First-principles data

compound & system & method & remark & result \\
\hline
Si4O5N2 (amorphous) & one Kr atom, at the bottleneck of one simulation cell, within a ring of 6 Si, 1 N and 5 O, centered 1.96 Å from the nearest atom of the unperturbed glass, shortest contact Kr···O 2.61 Å & transition-state theory on r2SCAN+rVV10 & not checked against measurements; a learned potential made the glass; uncertain by an order of magnitude or more; a real film may be far more permeable & common logarithm of that cell's permeation coefficient in mol/(m s Pa) for a dilute gas at 25 °C -65.8; common logarithm of that cell's permeation coefficient in mol/(m s Pa) for a dilute gas at 200 °C -46.7; common logarithm of that cell's permeation coefficient in mol/(m s Pa) for a dilute gas at 400 °C -37.0; common logarithm of that cell's permeation coefficient in mol/(m s Pa) for a dilute gas at 900 °C -27.2 \\
OSG network (SiCOH) of composition Si27C18O45H54 with 1.5 silicon atoms per CH3 group & one triplet O2 molecule & transition-state theory on r2SCAN+rVV10 & not checked against measurements; the glass is a bond-switching model; the search can miss sites where the gas takes an electron or reacts; uncertain by an order of magnitude or more; a real film may be far more permeable; in some cells what the saddle joins is unconfirmed, or the top is approximate, as no saddle converged, or the gas only turns or shifts at the saddle & base-10 logarithm of the dilute-gas permeability P in mol/(m s Pa) at 25 °C, median across 5 cells -16.3; base-10 logarithm of the dilute-gas permeability P in mol/(m s Pa) at 200 °C, median across 5 cells -15.6; base-10 logarithm of the dilute-gas permeability P in mol/(m s Pa) at 400 °C, median across 5 cells -15.0 \\